Simulation summary

| formula | space group | system | theory | specific surface energy [J m⁻²] |
|---|---|---|---|---|
| Sc3AlN2 | P63/mmc | (10-10) slab | r²SCAN+rVV10 | 1.58 |